Simulation summary

Calculations on NaCl in R3m (+3% biaxial strain in the (11-20) plane) with PBEsol (remark: doubtful) yield a hole effective mass mh* harmonically averaged over directions of 2.515 mₑ. With r2SCAN, we obtain for RuAgF6 in R-3 (-1.2% uniaxial strain along [0001]) (remark: doubtful) a hole effective mass mh* harmonically averaged over directions of 1.447 mₑ.